Crystal & System & Theory & Remark & Result \\
\hline
ZnEt2 adsorbed on amorphous HfO2 with 6.7 F per nm² & coverage 0.84 per nm², intact & r2SCAN+rVV10 & one small patch, and a learned potential made the glass; the surface is metastable, as it has a lower form; a bond of the surface opens & surface deformation energy 0.39 eV; adsorbate contribution to the deformation energy 0.47 eV; adsorbate-surface interaction energy E$_{int}$ at the adsorbed geometry -2.08 eV; non-local van der Waals contribution to the adsorption energy -0.55 eV \\
amorphous InGaZnO4 (cooled at 270 K/ps) & Zn atom (bonded to 5 O at 1.99 to 2.35 Å), defect-free, quenched sample 5 & LAK on r2SCAN geometries & such values missed their lab check; a learned potential made the glass & ⁶⁷Zn C_Q 23.2 MHz \\
clean AlN(10-10) & reaction Be (adatom) + Al (top layer) → Be (top layer) + Al (adatom) (an adatom's exchange into the top layer), 1.23 nm² cell & ωB97M-V//r2SCAN+rVV10 & not checked against measurements & activation energy E$_a$ 1.19 eV; energy barrier of the reverse step 1.93 eV \\
interfacial Mg in the Mo(110)/Ti-TiN(111) coincidence interface (Ti-terminated TiN) & one solute atom per 0.98 nm², matched at 14:13 surface cells, rotated by 0.8°, TiN strained by 0.2% and -2.7% & DFT (PBEsol) & the same calculation in r2SCAN missed its lab check; an idealized interface, with no sites tried inside the TiN & Δ(2γ_int) per solute atom in the Rice-Wang model, solute on the TiN fracture surface (negative = embrittling) -1.17 eV \\
missing O atom near the interface of amorphous SiO$_2$ with amorphous InGaZnO$_4$ & 6.4 Å into the amorphous InGaZnO4 from interface 1, at a site bonded to 1 Ga + 1 In + 1 Zn & HSE06 hybrid DFT & one site in one model; one charge is only metastable; the glass itself may hold the carrier; a nearby site is lower; a lower state of another sort isn't counted; a lower structure may be missing; this method missed its lab check & +2/0 trap level above the valence band edge of amorphous SiO$_2$ 3.00 eV; (+2/0) charge transition level below the CBM of amorphous SiO$_2$ 4.48 eV \\
diamond cubic Si & ($\mathrm{Ga_{Si}}$–$\mathrm{V_{Si}}$) defect complex, net spin 0 μB at charge +1 and 1 μB at charge 0 & r2SCAN meta-GGA & this method missed its lab check & transition level ε(+1/0) measured from the VBM 0.10 eV; transition level ε(+1/0) measured down from the CBM 0.67 eV \\
cubic aluminum arsenide & Br replacing As & r2SCAN with HSE06 band edges & such peaks were too low in GaN & peak emission energy E$_{em}$ for hole capture at charge +1 (if radiative) 1.09 eV \\
cobalt incorporated on the aluminum sublattice at the Σ5 (310) symmetric tilt grain boundary about [001] in CsCl-type NiAl & 3.86 solute atoms per nm² & LDA + Landauer transport & the same calculation in r2SCAN missed its lab check on pure metals' clean boundaries; the functionals differ widely on the added resistance; what a magnetic solute adds depends strongly on the functional; may not be converged & specific resistance, ↑ spin channel only 1.15 fΩ m²; specific resistance of the spin-down channel 1.59 fΩ m² \\
Σ3 (111)[1-10] symmetric tilt grain boundary in fcc Cu & pulled along its normal at 0 K with the lateral lattice held, 12-site bicrystal 2.5 Å across at its narrowest with boundaries 12 Å apart, 450 eV cutoff, strain counted from the clean bicrystal's length, tension positive & DFT (PBEsol) & - & normal stress at 0% elongation -1.2 GPa; normal stress at 3% elongation 7.3 GPa; normal stress at 6% elongation 13.6 GPa; normal stress at 9% elongation 18.1 GPa; normal stress at 12% elongation 21.3 GPa; normal stress at 15% elongation 23.7 GPa \\
Si-N cleavage reaction in the SiN_x wet etch by aqueous HF (model cluster Si(NHSiH$_3$)$_2$F-NHSiH$_3$) & 3 further explicit waters, etchant at 1 mol/L, associative path & r2SCAN-D4/SMD//B3LYP-D4 & this method missed its lab check; the change with temperature is unreliable; ωB97M-V's Si-N barriers are far below those from measured etch rates & log10 of the reaction rate per bond in 1/s from the Eyring equation at 80 °C with 1 M etchant 5.2 \\
Al-site W at the [1$\bar{1}$0] symmetric tilt Σ3 (111) grain boundary in CsCl-type RuAl & one solute atom per 0.62 nm² & r2SCAN meta-GGA & not checked against measurements; the fracture surfaces are metastable & Rice-Wang embrittlement energy per solute atom, signed negative for embrittlers and positive for cohesion enhancers, solute at its lowest-energy site on either fracture surface -0.60 eV; change in ideal work of separation per area, solute in its most stable free-surface site on either side -0.16 J/m²; free-surface segregation energy ΔE$_{seg}$^FS in RuAl, relative to the solute on a substitutional bulk site, for the most stable site on either fracture surface (negative = segregation favored) 0.09 eV \\
B-Ta$_2$O$_5$ & $\mathrm{Ti_{Ta}}$ center & HSE06 hybrid DFT & this charge state isn't settled & shortest Ti–O bond length, q = +1 1.76 angstrom; Ti off-site displacement, q = +1 0.22 angstrom; shortest Ti–O bond length, q = -1 1.77 angstrom; Ti off-site displacement, q = -1 0.03 angstrom; shortest Ti–O bond length, q = -2 1.86 angstrom; Ti off-site displacement, q = -2 0.04 angstrom \\
polar orthorhombic HfO$_2$ (space group Pca2_1) with 3.12% of the cations replaced by Al and 3.12% by Ta & stress-free, one quasi-random Hf30AlTaO64 cell, uniform polarization reversal through the tetragonal structure & DFT (PBEsol) & not checked against measurements; the tetragonal structure is distorted & polarisation switching barrier 66.2 meV per formula unit; total energy change on polarization reversal with the dopant configuration frozen -0.3 meV per formula unit; P$_s$ along c (ΔP/2) 52.3 μC/cm² \\
gaseous Ru(MeCp) & name: (methylcyclopentadienyl)ruthenium & r2SCAN-D4//ωB97X-D3(BJ) & - & quartet–doublet electronic energy gap (E$_Q$ − E$_D$) 0.35 eV \\
gas-phase dissociative ionization e⁻ + RuCp(allyl)(CO) → RuCp(allyl) + CO⁺ + 2 e⁻ & - & ωB97M-V//ωB97X-D3(BJ) & not checked against measurements & thermochemical reaction threshold ΔE(0 K) 16.14 eV \\
Al(CH$_3$)$_2$Cl* + TiCl$_4$* -> Al(CH$_3$)$_2$Cl$_2$* + TiCl$_3$* on γ-TiAl(110) with Al termination & - & optB88-vdW//rev-vdW-DF2 & this method puts whole depositions too far uphill & Δ$_r$E for separately adsorbed species 0.37 eV \\